Computed values

1. V2Ta3Nb2C7 (space group R3m): MVS density of states within about 0.4 eV of the Fermi level 0.375 states/eV per atom